reaction Cu(dmap)2* → Cu(dmap)* + dmap* on Al-terminated θ-CuAl2(001) precovered with 10.9 O per nm², 1.83 nm² cell, dmap: 1-dimethylamino-2-propoxide / harmonic transition-state theory on optB88-vdW//rev-vdW-DF2 (remark: the same calculation in rev-vdW-DF2 missed its lab check on clean surfaces' barriers; the surface itself rearranges; the layer rearranges into a higher form than its reference, and a lower one may exist; an adsorbed state may be short-lived; it may split as it lands; the layer has a lower arrangement that the search missed) / decadic logarithm of the forward rate coefficient in s⁻¹ at 200 °C: 7.1 / decadic logarithm of the forward rate coefficient in s⁻¹ at 300 °C: 7.8 / decadic logarithm of the forward rate coefficient in s⁻¹ at 400 °C: 8.4
AbA/CaC/AbA/BcB-stacked 4-layer MoS2, stacking written from the bottom layer up, anion sites capitalized / rev-vdW-DF2 (remark: not checked against measurements; this method probably binds layers somewhat too strongly) / areal binding energy per interlayer interface: 22.65 meV Å⁻²
cyclo[C(CH3)N(CH3)SiH2N(CH3)] on the Ni/Si-terminated NiSi (010) facet (axis convention b < a < c) / rev-vdW-DF2 / d_min(C–Si), adsorbate C to surface Si: 2.00 angstrom / d_min(N–Ni), adsorbate N to surface Ni: 2.06 angstrom / shortest Si_ads–Si_surf distance: 2.40 angstrom / d_min(Si–Ni), adsorbate Si to surface Ni: 2.48 angstrom / d_min(H–Ni), adsorbate H to surface Ni: 1.70 angstrom / d_min(N–Si), adsorbate N to surface Si: 1.83 angstrom
H3PO4-mediated hydrolytic Ge–Ge scission of Ge(OH)3-GeH3, a cluster model for germanium, in water, 3 additional explicit water molecules, 1 M etchant, associative mechanism / r2SCAN-D4/SMD//B3LYP-D4 (remark: this method missed its lab check) / Gibbs free energy of INT4 relative to the separated reactants (bond broken, new group on the centre) at 25 °C: 144.2 kJ mol⁻¹ / free energy of the product complex with respect to the isolated reactants at 25 °C: 23.6 kJ mol⁻¹
cubic Y2O3, H_i–Al_Y, charge +1, on the Y site with 6 O at 2.25 to 2.33 Å, atom: Y with 6 O at 2.22 to 2.46 Å, 4.0 Å from the defect / HSE06 ΔSCF on r2SCAN geometries (remark: such values missed their lab check, which had only other elements) / Y 3d core-level shift relative to the same site in the perfect crystal: 0.58 eV / Y 3d core-level binding energy shift relative to the average over Y sites in the perfect crystal: 0.55 eV
MoTe2 (2H polytype, P63/mmc) containing 5.4×10²⁰ Hf atoms per cm³ on 4.17% of its Mo lattice sites, no SOC, bulk layered, periodic neutral dopants at the undoped r2SCAN+rVV10 lattice constants, mm2 site / LAK on r2SCAN+rVV10 geometries (remark: not checked against measurements; another form is close in energy, and other methods may prefer it) / shift of the lowest majority-spin component of the split CBM relative to the undoped CBM: -0.281 eV / spectral weight carried by the lowest component of the split majority-spin conduction band edge: 12 % / majority-spin energy shift due to doping of the second-lowest-lying level of the split conduction band bottom: -0.014 eV / second-lowest split CB-edge level spectral weight, majority spin: 24 % / change on doping of the energy of the third-lowest level split off the conduction band edge, majority-spin channel: 0.051 eV / third-lowest split CB-edge level spectral weight, majority spin: 52 %
the aqueous conversion of [Te(C4H4O6)(OH)2] (seesaw, singlet, ligand bound by 1 alcohol O and 1 carboxyl O, protonated at alcohol O and carboxyl O) to [Te(C4H4O6)(OH)2(H2O)] (square pyramidal, singlet, ligand bound by 1 alcohol O and 1 carboxyl O, protonated at alcohol O and carboxyl O), balanced by liquid water; ligand, in any protonation state: L-tartrate / ωB97M-V/SMD//B3LYP-D4 with no outer waters (remark: not checked against measurements) / standard Gibbs energy difference (products − reactants) at 25 °C: 10.8 kJ mol⁻¹
amorphous In-Zn oxide (In:Zn = 5:1), O atom (neighbours In at 2.11 Å (which has 5 O), In at 2.16 Å (6 O), In at 2.31 Å (6 O), In at 2.36 Å (6 O)), defect-free, quenched sample 3, 1 eV broadening, energy scale calibrated to ZnO's measured peak / r2SCAN with a full core hole (remark: such values missed their lab check; a learned potential made the glass) / O K-edge onset energy (σ = 0.25 Mb): 531.43 eV / O K-edge XAS centroid (528–548 eV): 538.06 eV / energy position of peak 1 of 3 in the O K-edge X-ray absorption near-edge structure: 533.8 eV / E_peak (O K-edge XAS, 2nd of 3 peaks): 538.4 eV / oxygen K-edge NEXAFS peak position (3rd peak out of 3): 543.9 eV